PBEsol on rescaled r2SCAN geometries predicts that a freestanding [2-1-10]-oriented nanowire, 1.53 nm in diameter, of Os (osmium) in P63/mmc (36 atoms in one repeat length) (remark: this method missed its lab check on elements' work functions) has a work function Φ of 5.15 eV.
PBEsol on rescaled r2SCAN geometries predicts that a free-standing 0.85 nm diameter [100] nanowire of TiAl in P4/mmm (indices of the four-atom cell, 14 atoms per repeat, as Al7Ti7) (remark: this method missed its lab check on elements' work functions) has a work function Φ of 3.73 eV.
r2SCAN gives a freestanding [001]-oriented nanowire, 0.59 nm in diameter, of IrSi (iridium monosilicide) in Pnma (Ir6Si6 per period, 12 atoms in total) (remark: this method missed its lab check on elements' work functions; partly reconstructed from the ideal cut; magnetic here, unlike the bulk, perhaps spuriously) a work function Φ of 4.66 eV.
r2SCAN+rVV10 predicts that pseudomorphic Zn on Nb(100) (2 monolayers) has a WF of 4.25 eV, a nearest-neighbor distance from the first layer to substrate Nb of 2.83 Å, a Bader charge per atom in the first layer of -0.30 e and a magnitude of the topmost atomic layer's Hirshfeld magnetic moment per atom (spin only) of 0.00 μ_B.
PBEsol on rescaled r2SCAN geometries predicts that an unsupported (111) film with a thickness of 1.11 nm, made of Ir (iridium) in Fm-3m (5-atomic-layer slab, ordered O adsorption on the top side at a coverage of 7.8 × 10¹⁴ atoms/cm²) (remark: this method missed its lab check on elements' work functions) has an electron work function W, mean of the top and bottom sides of 5.79 eV.
r2SCAN+rVV10 gives an inhibitor layer of (diethylamino)trimethylsilane (bound by SiMe3(NEt2) → SiC7H18N* + ½ H2) on bare W(110) (1.48 nm² cell, 0.7 molecules per nm²) a Φ of 3.71 eV.
rev-vdW-DF2 gives CHC adlayer on the Mo(110) surface (surface cell area 1.12 nm²) (remark: a forced packing, past saturation) an eΦ at an adsorbate coverage of 8.0 per nm² of 4.01 eV and an average Bader charge per adsorbate at a coverage of 8.0 nm⁻² of -1.07 e.
r2SCAN+rVV10 predicts that an inhibitor layer of aniline (bound by aniline → aniline*) on bare Pt(111) surface (1.67 nm² slab cell, inhibitor loading 0.6 molecules/nm²) has a Φ of 4.74 eV.